formula & system & theory & remark & result \\
\hline
chlorine substituting for oxygen in amorphous indium gallium zinc oxide (In:Ga:Zn = 2:1:2) & parent site O, CN = 3: Ga (1.80 Å), Zn (1.96 Å), In (2.10 Å) & HISS & a learned potential made the glass; not checked against measurements; one site in one model & reaction energy of filling the O vacancy (negative if favourable) (from ½Cl2, charge 0 when empty and +1 when filled, Fermi level at the conduction band minimum) -1.22 eV; reaction energy of filling the O vacancy (negative if favourable) (from ½Cl2, charge +2 when empty and +1 when filled, Fermi level at the conduction band minimum) -2.58 eV \\
chlorine substituting for oxygen in amorphous indium gallium zinc oxide (In:Ga:Zn = 1:1:4) & O site originally coordinated by two Ga at 1.85 and 1.85 Å and one Zn at 1.92 Å & HSE06 (relaxed in HSE06) & a learned potential made the glass; not checked against measurements; one site in one model & reaction energy of filling the O vacancy (negative if favourable) (from ½Cl2, charge 0 when empty and +1 when filled, Fermi level at the conduction band minimum) -1.63 eV; reaction energy of filling the O vacancy (negative if favourable) (from ½Cl2, charge +2 when empty and +1 when filled, Fermi level at the conduction band minimum) -1.96 eV \\
fluorine substituting for oxygen in amorphous indium gallium zinc oxide (In:Ga:Zn = 1:3:2) & on a fourfold-coordinated O site with Ga (1.86, 1.87, 2.19 Å) and In (2.30 Å) neighbors in the pristine host & DD-PBE0 & a learned potential made the glass; not checked against measurements; one site in one model & reaction energy of filling the O vacancy (negative if favourable) (from ½F2, charge 0 when empty and +1 when filled, Fermi level at the conduction band minimum) -3.40 eV; reaction energy of filling the O vacancy (negative if favourable) (from ½F2, charge +2 when empty and +1 when filled, Fermi level at the conduction band minimum) -4.96 eV \\
Cl on O's site in amorphous InGaZnO4 of low density (5.53 g/cm³) & at an O site originally bonded to Ga at 1.86 Å, Zn at 1.96 Å, In at 2.11 Å & HSE06 (relaxed in HSE06) & a learned potential made the glass; not checked against measurements; one site in one model & reaction energy of filling the O vacancy (negative if favourable) (from ½Cl2, charge 0 when empty and +1 when filled, Fermi level at the conduction band minimum) -2.28 eV; reaction energy of filling the O vacancy (negative if favourable) (from ½Cl2, charge +2 when empty and +1 when filled, Fermi level at the conduction band minimum) -2.52 eV \\